Computed values

## a-InGaZnO4 obtained at a quenching rate of 270 K ps⁻¹, metal with the most spin at interstitial H (charge 0; with a neutral H atom or a hole on O)
LAK on r2SCAN geometries results
remark: a learned potential made the glass; the isotropic part lacks core polarization; such forms are almost never the stable ones; some sites aren't minima in HSE06; most sites ionize in HSE06
isotropic ⁶⁷Zn hyperfine coupling (mean over 8 sites where that is Zn): -33.0 MHz
isotropic ⁶⁷Zn hyperfine coupling (lowest of 8 sites where that is Zn): -63.0 MHz
isotropic ⁶⁷Zn hyperfine coupling (highest of 8 sites where that is Zn): 0.0 MHz
scatter (1σ) of the isotropic ⁶⁷Zn hyperfine coupling (over 8 sites where that is Zn): 26 MHz